rhombohedral magnesium cobalt tungsten oxide (Mg2CoWO6) in R3, neutral lithium interstitial (Li_i), 40-atom cell
functional: HSE03
calculated widest DOS gap near the Fermi level E_F: 2.747 eV
calculated ε(lowest unoccupied) − ε(highest occupied): 0.131 eV
net μ_spin per cell: 11 μ_B
highest spin magnetic moment among all atomic sites: 2.649 μ_B

CuAu-ordered CuAlSe2 in P-4m2, Zn substituting for Cu, 1 in 8
functional: HSE06+D3(BJ)
calculated widest DOS gap near the Fermi level E_F: 1.893 eV
calculated ε(lowest unoccupied) − ε(highest occupied): 0.000 eV
experimental value: undoped CuAlSe2 (I-42d): band gap = 2.72 eV (298 K, direct)